{"formula": "c-silicon", "case": "gold substitutional adjacent to the vanadium interstitial, charge +1, spin 1/2, about C2v symmetry, nucleus: Au with 4 Si at 2.40 to 2.46 Å and 1 V at 2.75 Å, part of the defect, 2.75 Å from the atom with the most spin", "xc": "DD-PBE0 on HSE06 geometries", "remark": "transition-metal guests' couplings missed their lab check; the ground state is unsure; may be spin-contaminated; rough, as it's sensitive to the k-mesh; the orbital term is left out, and may be large", "A_iso(¹⁹⁷Au) [MHz]": 27.6, "b(¹⁹⁷Au) (A∥ = A_iso + 2b) [MHz]": -11.6}
{"formula": "wurtzite gallium(III) nitride", "sg": "P6₃mc, no. 186", "case": "gold substitutional on gallium (AuGa), charge -1, spin 1/2, about C3v symmetry, nucleus: Au with 4 N at 2.15 to 2.22 Å, part of the defect and with the most spin", "xc": "DD-PBE0 on HSE06 geometries", "remark": "transition-metal guests' couplings missed their lab check; the orbital term is left out, and may be large", "A_iso(¹⁹⁷Au) [MHz]": -105, "b(¹⁹⁷Au) (A∥ = A_iso + 2b) [MHz]": 26.2}
{"formula": "magnesia", "sg": "Fm3̄m, no. 225", "case": "gold substitutional on magnesium (AuMg), charge +2, spin 1/2, about D4h symmetry, nucleus: Au with 6 O at 2.02 to 2.21 Å, part of the defect and with the most spin", "xc": "PBEsol on HSE06 geometries", "remark": "transition-metal guests' couplings missed their lab check; the orbital term is left out, and may be large", "A_iso(¹⁹⁷Au) [MHz]": -30.4, "b(¹⁹⁷Au) (A∥ = A_iso + 2b) [MHz]": 17.0}
{"formula": "bixbyite indium(III) oxide", "case": "gold substitutional on indium (AuIn), charge +1, spin 1/2, on the In site with 6 O at a mean 2.18 Å, about Ci symmetry, nucleus: Au with 6 O at 2.03 to 2.27 Å, part of the defect and with the most spin", "xc": "r2SCAN on HSE06 geometries", "remark": "transition-metal guests' couplings missed their lab check; this charge is never the stable one; the orbital term is left out, and may be large", "A_iso(¹⁹⁷Au) [MHz]": -20.1, "b(¹⁹⁷Au) (A∥ = A_iso + 2b) [MHz]": 15.9}